First-principles data

r2SCAN meta-GGA predicts that interstitial F segregated to the RuAl(110)/TiN(111) interface with N termination of the TiN (solute at its lowest-energy site, one per 1.64 nm², with TiN strained 1.7% and -1.2% to fit a 13:21 surface-cell match at 11.3° rotation) (remark: an idealized interface, with no sites tried inside the TiN; a lower, rearranged form isn't counted) has a shortest F-Al distance from the solute of 1.88 Å, a shortest F-Ru distance from the solute of 2.04 Å, a shortest F-N distance from the solute of 2.54 Å, a net Bader charge of the F solute of -0.93 e and a F solute Voronoi volume of 10.3 Å3.
r2SCAN meta-GGA gives interstitial F at the coincidence interface of NiAl(110) with Ru(0001) (most stable site, one solute atom per 0.93 nm², matched at 8:15 surface cells, rotated by 30°, Ru strained by -0.2% and -2.2%) (remark: an idealized interface, with no sites tried inside the Ru) a shortest F-Al distance from the solute of 1.83 Å, a shortest F-Ni distance from the solute of 1.99 Å, a net Bader charge of the F solute of -1.00 e and a F solute Voronoi volume of 10.0 Å3.
r2SCAN meta-GGA gives interstitial F at the Σ3 (112)[1-10] symmetric tilt grain boundary in L12 Al3Sc (most stable site, one solute atom per 1.64 nm²) a shortest F-Al distance from the solute of 1.91 Å, a shortest F-Sc distance from the solute of 2.19 Å, a net Bader charge of the F solute of -1.05 e and a F solute Voronoi volume of 14.1 Å3.
r2SCAN meta-GGA gives F interstitial at the (101)[010] symmetric tilt GB in θ-CuAl₂ (solute at its minimum-energy site, area per solute 0.92 nm²) (remark: a lower structure of the clean boundary exists) a shortest F-Al distance from the solute of 1.80 Å and a F solute Voronoi volume of 14.5 Å3.
r2SCAN meta-GGA predicts that interstitial fluorine at the Σ3 (112)[11̄0] symmetric tilt GB in IrAl (CsCl structure type) (solute at its minimum-energy site, area per solute 0.88 nm²) has a shortest F-Al distance from the solute of 1.74 Å, a shortest F-Ir distance from the solute of 2.39 Å, a net Bader charge of the F solute of -1.05 e and a F solute Voronoi volume of 10.4 Å3.